Computed values

- SrBrCl in F-43m: PBEsol+D3(BJ) (remark: doubtful: it includes the strain energy of another functional's geometry) mixing energy relative to SrCl2 and SrBr2 in the Fm-3m structure 16.62 meV per atom